Calculated properties

[r2SCAN+rVV10] bare Cu(111) surface, tetrakis(dimethylamido)hafnium adsorbed on a full inhibitor layer of thiophene (bound by thiophene → C4H3S* + ½ H2; 4.7 per nm²), 1.48 nm² cell: smallest separation between an Hf atom of the molecule and an H atom of an inhibitor = 3.35 Å, Δz of the precursor's Hf from the undisturbed layer's top heavy atom, positive above it = 3.7 Å, Bader net charge of the adsorbate = 0.00 e